BaZnAg3 (space group I4mm, no. 107)
functional: DFT-PBEsol
remark: without LO-TO splitting
highest Γ-point phonon frequency: 168 cm^-1

1T-VTe2 (space group P-3m1, no. 164), shear strain of +4.5% between the [1-100] and [11-20] directions
functional: r²SCAN+D3(BJ)
computed electronic band gap: 0.00 eV

SiC2N4 (space group Pn-3m, no. 224)
functional: DD-r²SCANH
remark: doubtful: the step to a band edge, which was taken from another method's bands, may not hold here
computed minimum vertical band gap: 7.500 eV

Hg2Zn4TeSSe4 (space group C2, no. 5)
functional: DFT-r2SCAN
atomic volume: 25.2 Å3/atom